Calculated properties

PET-MAD-S 1.6 (machine-learned potential) gives Hf-site Zr (Zr_Hf) (site 1 of 3) in tetragonal Hf5Rh4Zn (P4/mmm) (on 1 of 20 sublattice sites) a substitution energy of 0.13 eV.